{"formula": "[Nb(SO4)(OH)3(H2O)2](aq) + HSO4⁻(aq) + H⁺(aq) ⇌ [NbO(HSO4)(SO4)(H2O)3](aq) + H2O", "case": "ligand, in any protonation state: sulfate", "xc": "DLPNO-CCSD(T)/CBS//B3LYP-D4 plus ωB97M-V/SMD solvation with no outer waters and a literature proton hydration energy", "remark": "not checked against measurements, and ωB97M-V/SMD's mean absolute error on binding constants is 9.3 log units", "logarithmic equilibrium constant log K at 25 °C": 4.2}
{"formula": "the aqueous equilibrium [Ti(C5H7O2)(OH)(H2O)3]²⁺ + C5H8O2 ⇌ [Ti(C5H7O2)2(H2O)2]²⁺ + 2 H2O", "case": "ligand, in any protonation state: acetylacetonate", "xc": "r2SCAN-D4/SMD//B3LYP-D4 with 12 explicit outer waters", "remark": "not checked against measurements, and ωB97M-V/SMD's mean absolute error on binding constants is 2.5 log units", "logarithmic equilibrium constant log K at 25 °C": 3.5}